DFT results

CsHgInCl6 (space group P312)
functional: r2SCAN
bulk elastic modulus: 16 GPa

hexagonal RbKNaSb (space group P63mc, hexagonal)
functional: PBEsol
bulk elastic modulus: 14 GPa

Ti3Co2Au3 (space group P-62m)
functional: EAM (force field)
bulk elastic modulus: 129 GPa

trigonal BaLaPd2As2 (space group P-3m1, trigonal)
functional: PET-OMat-S (machine-learned potential)
bulk elastic modulus: 70 GPa

rhombohedral Ti4IrNi3 (space group R-3m, rhombohedral)
functional: PET-OMat-S (machine-learned potential)
bulk elastic modulus: 169 GPa

orthorhombic TiCoGa2 (space group Cmcm, orthorhombic), in the unit cell of ZrCoGa2
functional: PBEsol
bulk elastic modulus: 100 GPa

HfPtO4 (space group Cmmm)
functional: PBEsol
bulk elastic modulus: 246 GPa

monoclinic C3Si7 (space group Cm, monoclinic)
functional: PET-OMat-S (machine-learned potential)
bulk elastic modulus: 134 GPa

monoclinic ordered LiSn0.5Ge0.5Se2 (space group Cm, monoclinic)
functional: SevenNet-0 (machine-learned potential)
remark: doubtful: it relaxed to a cell whose proportions differ from the given one's by over 8%
bulk elastic modulus: 16 GPa

Hf4NiGaN2 (space group P-6m2)
functional: PET-OMat-S (machine-learned potential)
bulk elastic modulus: 163 GPa

orthorhombic Ni5Au3 (space group Cmmm, orthorhombic)
functional: EAM (force field)
bulk elastic modulus: 132 GPa

orthorhombic NbIr2Co (space group Ama2, orthorhombic)
functional: PET-OMat-S (machine-learned potential)
bulk elastic modulus: 276 GPa